| crystal | system | theory | remark | result |
|---|---|---|---|---|
| α-cristobalite SiO2(101) with 4.9 Q³ silanols/nm² | C atom (in C10H10LaO3; bonded to H, O and 2 C; one of 2 alike) of the adsorbed product of the step O-La(C5H5)2* + O3 → O-La(C5H5)(C5H5O3)* (earlier: LaCp3 binds at O-H and loses Cp as CpH), coverage 0.61 per nm² | r2SCAN ΔSCF on r2SCAN+rVV10 geometries | not checked against measurements; the product may have lower forms | initial-state part of the C 1s shift (relative to C bonded to H, 2 C and La in gaseous LaCp3) 1.90 eV |
| clean β-Si3N4(10-10) surface | C atom (in C5H7O2; bonded to O and 2 C; one of 2 alike) of reacted acetylacetone (enol) (split into C5H7O2 (on Si) and H (on N)), coverage 0.76 per nm² | r2SCAN ΔSCF on r2SCAN+rVV10 geometries | not checked against measurements; other products may be lower | initial-state part of the C 1s shift (relative to C bonded to O and 2 C in gaseous Hacac, C-O 1.25 Å, C-C 1.43 to 1.50 Å) 2.69 eV |
| hydroxylated ZnO(10-10) surface of wurtzite with 3.0 terminal OH, 3.0 bridging OH and 3.0 H2O molecules per nm² | C atom (in CHO2; bonded to H and 2 O) of reacted HCOOH (split into CHO2 (on Zn) and H (on O)), coverage 0.75 per nm² | r2SCAN ΔSCF on r2SCAN+rVV10 geometries | not checked against measurements; other products may be lower | ΔEIS(C 1s) relative to C bonded to H and 2 O in gaseous HCOOH -0.46 eV |
| hydroxylated hexagonal La2O3(0001), with 10.0 OH per nm² | C atom (in C7H11HfN; bonded to 3 H and N; one of 2 alike) of the adsorbed product of the step O-H* + O-Hf(C5H5)(NMe2)2* → (O)2Hf(C5H5)(NMe2)* + HNMe2 (earlier: HfCp(NMe2)3 binds at O-H and loses NMe2 as HNMe2), coverage 0.83 per nm² | r2SCAN ΔSCF on r2SCAN+rVV10 geometries | not checked against measurements; one of several forms of this termination; the surface is metastable, as it has a lower form; the product may have lower forms | initial-state contribution to ΔEB(C 1s), referenced to the C site with one N and 3 H neighbors in Hf(C5H5)(NMe2)3(g) -0.13 eV |
| adsorbate-free Ta(110) | C atom (in C6H18N3Si; bonded to 3 H and N; 5.1 Å above the adsorbate-free surface's top heavy atom; one of 5 alike) of reacted SiH(NMe2)3 (split into C6H18N3Si (on Ta) and H (on Ta)), coverage 0.81 per nm² | r2SCAN ΔSCF on r2SCAN+rVV10 geometries | not checked against measurements; other products may be lower | initial-state part of the C 1s shift (relative to C bonded to 3 H and N in gaseous SiH(NMe2)3, after adding the adsorbate-free surface's work function) 1.64 eV |
| amorphous InGaZnO4 bearing 6.9 OH groups per square nanometer | C atom (in C5H8InO3; bonded to H and 2 C) of the adsorbed product of the step O-In(acac)2* + H2O → O-In(OH)(acac)* + Hacac (earlier: In(acac)3 binds at O-H and loses acac as Hacac), coverage 0.86 per nm² | r2SCAN ΔSCF on r2SCAN+rVV10 geometries | not checked against measurements; one small patch, and a learned potential made the glass; the surface is metastable, as it has a lower form; the product may have lower forms | initial-state part of the C 1s shift (relative to C bonded to H and 2 C in gaseous In(acac)3) 0.15 eV; final-state (screening) part of the C 1s shift (relative to C bonded to H and 2 C in gaseous In(acac)3) -0.73 eV |
| SiO2 on 4H-SiC(11-20) | C atom (bonded to 1 H at 1.09 Å and 3 Si at 1.85 to 1.88 Å; bonded to the added H; 2.2 Å into the 4H-SiC from the interface) at a Si vacancy with added 2 H (charge -1; spin moment 1 μB; 2.1 Å into the 4H-SiC from the interface) in a stack | PBEsol ΔSCF on HSE06 geometries | atoms' shifts narrowly missed their lab check; one small model of the interface | ΔEB^initial(C 1s) vs. the same atom without the defect -0.89 eV; C 1s ΔBE, final-state part (with defect minus without, same atom) 0.25 eV |
| α-Al2O3 (0001) (hydroxylated, bridging OH: 15.3 nm⁻²) | C atom (in C10H14IrO4; bonded to O and 2 C; C-O 1.28 Å, C-C 1.40 to 1.50 Å; one of 2 alike) of the adsorbed product of the step O-H* + Ir(acac)3 → O-Ir(acac)2* + Hacac, coverage 0.73 per nm² | r2SCAN ΔSCF on r2SCAN+rVV10 geometries | not checked against measurements; the product may have lower forms | initial-state part of the C 1s shift (relative to C bonded to O and 2 C in gaseous Ir(acac)3) -0.14 eV |